Simulation summary

Si(100)-(2×1) slab with one OH at the same end of every dimer in a row and one H at the opposite end, intact adsorbed benzaldehyde, adsorbate coverage of 0.85 per nm² | r²SCAN on r²SCAN+rVV10 geometries (remark: the surface is metastable, as it has a lower form; at best metastable, as a reacted form is lower) | change in the vacuum energy level from the adsorbate-free to the adsorbate-covered surface: -0.38 eV
α-cristobalite SiO₂(101) with 4.9 Q³ silanols/nm², intact adsorbed Ta(OMe)5, adsorbate coverage of 0.61 per nm² | r²SCAN on r²SCAN+rVV10 geometries | change in the vacuum energy level from the adsorbate-free to the adsorbate-covered surface: -0.34 eV
H/Ge(100)-(2×1) (1 ML, one H per dimer atom), adsorbed product of the step Ge-H* + AlMe2(OiPr) → Ge-Me* + AlHMe(OiPr), adsorbate coverage of 0.78 per nm² | r²SCAN on r²SCAN+rVV10 geometries (remark: the product may have lower forms) | change in the vacuum energy level from the adsorbate-free to the adsorbate-covered surface: -0.14 eV
bare β-Si3N4(10-10), intact adsorbed H2O, coverage 0.76 per nm² | r²SCAN on r²SCAN+rVV10 geometries | change in the vacuum energy level from the adsorbate-free to the adsorbate-covered surface: -1.13 eV
hydroxylated monoclinic HfO₂(1̄11) slab carrying 2.3 terminal OH groups, 2.3 bridging OH groups and 2.3 H₂O molecules per square nanometer of surface, reacted H2S (split into SH (on Hf) and H (on O)), adsorbate coverage of 0.76 per nm² | r²SCAN on r²SCAN+rVV10 geometries (remark: other products may be lower) | change in the vacuum energy level from the adsorbate-free to the adsorbate-covered surface: 0.31 eV